When rhombohedral Bi2Te3 (space group R-3m) (temperature: 300, bands: hse06, carriers: electrons, doping: 19) is calculated with AMSET without the carriers' screening of phonons (r²SCAN's bands fitted to HSE06's, with spin-orbit coupling), the fraction of electron scattering due to polar phonons in the pure crystal at 300 K is 92 %, the polar optical phonon scattering rate of electrons in the pure crystal at 300 K is 33.6 per ps and the Seebeck coefficient calculated with AMSET at 300 K and an electron concentration of 10¹⁹ cm⁻³ is -177 μV K⁻¹. When ScGaO3 (space group I-4m2) is calculated with DD-RSH-CAM with spin-orbit coupling, the calculated band gap is 5.40 eV. We ran r²SCAN+U on the (0001) face of TiVO3 (space group R-3) and found that its specific surface energy is 1.45 J m-2. When Mg3Rh4Al (space group I41/amd) is calculated with phonons alone in r²SCAN, at 300 K, the electron mean free path λ at 300 K (r2SCAN, with any SOC correction) is 19.8 nm and the intrinsic (phonon-limited) resistivity ρ at 300 K is 5.26 μΩ-cm. We ran r2SCAN on VIrSi (space group F-43m) and found that its magnetic moment per atom is 0.00 μ_B/atom. When Ge7Te8 (space group Fm-3m) is calculated with r²SCAN+rVV10, the magnetic moment per atom is 0.00 μ_B/atom. We ran r²SCAN+U on SnV4O9 (space group P4/n) and found that its largest local moment is 0.70 Bohr magnetons, its saturation magnetic polarisation Js is 0.00 T and its FM stabilisation energy against the most favourable competing order is -5.2 meV per magnetic atom. We ran r2SCAN on SiO2 (silicon dioxide) (space group P-62c) and found that its formation energy is -3.02 eV/atom. When SiO2 (cristobalite) is measured, the formation enthalpy is -3.142 eV/atom (298 K).